Simulation summary

Task: estimate the HSE06 result for the hexagonal Ca3RhGa3Ge2 (10-10) surface (P-62m, #189) (5.9 Å slab) (remark: doubtful: it includes the strain energy of another functional's geometry).
Answer: specific surface energy 1.06 J/m²

Task: estimate the HISS result for the trigonal Mg2PbS3 (11-20) surface (P-3m1, #164) (7.6 Å slab).
Answer: calculated direct band gap 2.678 eV

Q: What does HISS give for monoclinic TaW5 (C2/m, #12)?
A: The electronic DOS in a window of about ±0.4 eV centered on the Fermi energy is 0.275 states/eV per atom.

Task: estimate the PBEsol result for a neutral zirconium vacancy (8-fold site) in triclinic Zr3Pd4Sb4 (P1, #1) (33-atom supercell).
Answer: electronic DOS in a window of about ±0.4 eV centered on the Fermi energy 0.477 states/eV per atom

Task: estimate the PBEsol result for a neutral As vacancy (next to 4 Ga) in InGa3P2As2 (Pmm2) (32-atom cell, from the pure elements).
Answer: E_form 3.16 eV

Q: What does HISS+SOC give for the tetragonal SrMgPd2Ga (100) surface (I-4m2, #119) (8.4 Å slab)?
A: The calculated band gap is 0.00 eV.

Task: estimate the r²SCAN result for a neutral Zn-on-Mg antisite in MgZn2O3 (P-3m1) (48-atom cell, from the pure elements).
Answer: E_form 2.86 eV

Q: What does SCAN+rVV10 give for monoclinic AgAuN2O6 (P2, #3) (remark: doubtful: it relaxed to a cell whose proportions differ from the given one's by over 8%)?
A: The volume per atom is 12.9 Å3/atom.

Task: estimate the r2SCAN+rVV10 result for the (100) surface of NaOsO3 (Pnma) (10.7 Å film).
Answer: electronic DOS in a window of about ±0.4 eV centered on the Fermi energy 0.376 states/eV per atom

Q: What does PBEsol give for the tetragonal NpAsTe (100) surface (P4/nmm, #129) (6.1 Å slab)?
A: The specific surface energy is 1.12 J/m².

Task: estimate the HISS result for a (110) film of V2MoPd (about 11 Å thick).
Answer: electron work function 4.37 eV

Q: What does r2SCAN+SOC give for the orthorhombic PtTe5 (100) surface (Cmmm, #65) (8.2 Å slab) (remark: doubtful: it includes the strain energy of another functional's geometry)?
A: The specific surface energy is 0.58 J/m².

Q: What does PBEsol+DMFT give for a neutral ruthenium-on-silicon antisite in tetragonal VRu3Si2 (P4/mmm, #123) (24-atom supercell)?
A: The largest lasting magnetic moment of any d shell in the paramagnetic regime is 0.432 Bohr magnetons and the largest instantaneous d-shell moment m_inst is 1.893 Bohr magnetons.

Q: What does PET-OMAD-S (machine-learned potential) give for orthorhombic ordered CuIn1.5Ga1.5P2S2 (I222, #23)?
A: The volume per atom is 21.0 Å3/atom.

Q: What does HSE06 give for the tetragonal CaHf2Ir2 (100) surface (I4/mmm, #139) (6.6 Å slab)?
A: The calculated band gap is 0.00 eV.

Q: What does rVV10 give for In2Sb4Se4Te5 (Cm)?
A: The electronic DOS in a window of about ±0.4 eV centered on the Fermi energy is 0.231 states/eV per atom.

Task: estimate the MVS result for a tantalum-on-cobalt substitution in L21 TiCo2Al (12.5% Ta substitution) (remark: doubtful).
Answer: cell spin magnetic moment 5.992 Bohr magnetons

Task: estimate the PBEsol result for a selenium-on-oxygen substitution (site 1 of 4) in monoclinic HfVSi2O7 (C2, #5) (1-in-21 replacement).
Answer: cell spin magnetic moment 9 Bohr magnetons and largest local spin magnetic moment μ_spin 2.288 Bohr magnetons

Q: What does HSE06 give for a neutral selenium-on-sulfur antisite (site 2 of 2) in a sheet of Pt3TeS4Se (36-atom supercell)?
A: The calculated widest band gap in the vicinity of the Fermi level is 2.167 eV and the calculated HOMO-LUMO gap is 2.167 eV.

Q: What does PBEsol give for a neutral magnesium vacancy (site 1 of 2) in orthorhombic Mg2Au (Pnma, #62) (24-atom supercell, Mg-rich conditions)?
A: The E_form is 1.23 eV.

Q: What does MACE-MPA-0+D3(BJ) (machine-learned potential) give for trigonal MgCd3Zn2S6 (P31m, #157) (remark: without LO-TO splitting)?
A: The highest Γ-point phonon frequency is 320 1/cm.

Task: estimate the r2SCAN+D3(BJ) result for monoclinic W3VSe5Te3 (Pm, #6).
Answer: formation energy per atom -0.44 eV atom⁻¹

Q: What does vdW-DF-cx give for rhombohedral ordered Ta0.5Nb0.5C (R-3m, #166)?
A: The electronic DOS in a window of about ±0.4 eV centered on the Fermi energy is 0.353 states/eV per atom.

Q: What does PBEsol give for BaCaNi (P21/m)?
A: The minimum optical phonon frequency ω_min at the Γ point (imaginary modes negative) is 51.16 1/cm.

Task: estimate the HISS result for the hexagonal Co5Cu (11-20) surface (P-6m2, #187) (7.4 Å slab) (remark: doubtful: the run may have ended in a false, metastable or unconverged electronic or spin state).
Answer: electronic DOS in a window of about ±0.2 eV centered on the Fermi energy 0.203 states/eV per atom, spin polarization P close to the Fermi level 33.20 % and largest local spin magnetic moment μ_spin 2.201 Bohr magnetons

Task: estimate the r2SCAN+rVV10 result for a nitrogen-on-oxygen substitution (site 1 of 3) in orthorhombic iron(II) selenate (Pmn2_1, #31) (3.12% N substitution) (remark: not the ground state).
Answer: cell spin magnetic moment 33 Bohr magnetons and largest local spin magnetic moment μ_spin 3.671 Bohr magnetons

Q: What does HSE06 give for a cobalt-on-copper substitution in L10 AuCu (1-in-16 replacement) (remark: doubtful)?
A: The spin polarization P close to the Fermi level is -7.53 %.

Task: estimate the r²SCAN result for MgZn3W4O16 (C2).
Answer: formation energy per atom -2.28 eV atom⁻¹

Task: estimate the PBEsol result for tetragonal Li2YLuS4 (I-4m2, #119).
Answer: formation energy per atom -1.88 eV atom⁻¹

Task: estimate the WC result for monoclinic ordered Ti5Al0.5Ga0.5 (C2/m, #12).
Answer: electronic DOS in a window of about ±0.4 eV centered on the Fermi energy 1.309 states/eV per atom

Task: estimate the OFR2 result for La substituting for Ca in Ca2NbNi3As4 (C222) (1 in 6) (remark: doubtful: it includes the strain energy of another functional's geometry).
Answer: substitutional energy -0.81 eV

Task: estimate the HISS result for a film, in (001) orientation, of YAl (ca. 11 Å thick).
Answer: calculated band gap 0.00 eV